Within r²SCAN+rVV10 with HSE06 band edges, W(110) bonded to LiTaO₃(10−10) is found to have an electron barrier of 1.02 eV.
Bi₄Ge₃O₁₂(110) contacted by Au(100) was studied in r²SCAN+rVV10 with HSE06 band edges (remark: this method failed a lab check: a barrier's change between two metals on one substrate), where its electron barrier equals 2.54 eV and its hole barrier equals 2.04 eV.
Within r²SCAN+rVV10 with HSE06 band edges, I41/amd Sn(101) on P21/m PbTi3O7(001) (remark: this method failed a lab check: a barrier's change between two metals on one substrate) is found to have an electron barrier of 0.776 eV and a hole barrier of 2.51 eV.
monolayer WS2 on NbS2 was studied in r²SCAN+rVV10 with HSE06 band edges (remark: this method failed a lab check: a barrier's change between two contacts, against spectra), where its electron barrier equals 1.97 eV and its hole barrier equals 0.0948 eV.
Fm-3m Cu(100) on Pmn21 Cu2MgSiS4(010) was studied in r²SCAN+rVV10 with HSE06 band edges (remark: this method failed a lab check: a barrier's change between two metals on one substrate), where its electron barrier equals 1.58 eV and its hole barrier equals 1.52 eV.
Within r²SCAN+rVV10 with HSE06 band edges, NaMgAs(001) contacted by Al(100) (remark: this method failed a lab check: a barrier's change between two metals on one substrate) is found to have an electron barrier of 0.663 eV and a hole barrier of 1.09 eV.
Within r²SCAN with HSE06 band edges, the TaSi₂/InGaAs₂(110) interface (remark: this method failed a lab check: a barrier's change between two contacts on one III–V crystal; this method failed a lab check: a barrier's change between two nitrides or other such compounds on Si or Ge) is found to have an electron barrier of -0.139 eV and a hole barrier of 0.658 eV.
Within r²SCAN+rVV10 with HSE06 band edges, cubic LaAlO₃(110) contacted by Sc₃InN(110) (remark: this method failed a lab check: a barrier's change between two metals on one substrate) is found to have an electron barrier of 0.336 eV and a hole barrier of 4.53 eV.